| crystal | space group | functional | density of states within about 0.2 eV of the Fermi level [states/eV per atom] | spin polarisation near the Fermi level [%] | largest spin moment on one atom [μB] | orbital moment of the most magnetic element [μB] |
|---|---|---|---|---|---|---|
| Fe4Ir | I4/m | DFT (PBEsol) | 0.961 | 3.35 | 2.425 | 0.089 |